First-principles data

rev-vdW-DF2 gives an ultrathin sheet of SnPtS$_2$Se$_2$ [#10] (1L nanosheet) an electron affinity of 4.93 eV.

WC predicts that a (11$\bar{2}$0)-oriented surface of ordered HgSe$_{0.5}$Te$_{0.5}$ [#156] (9.1 Å thin film) has an electron affinity of 4.40 eV.

PBE gives a (010)-oriented surface of rubidium aluminate [#33] (11.9 Å thin film) an electron affinity of 1.71 eV.

Measurements on TiO2 (rutile, P42/mnm) find an electron affinity of 4 eV (single crystal, derived from Au barrier height, assuming effective mass 9 m0, Au Schottky barrier). PBEsol gives a (101)-oriented surface of rutile titanium dioxide (12.5 Å thin film) an electron affinity of 4.76 eV.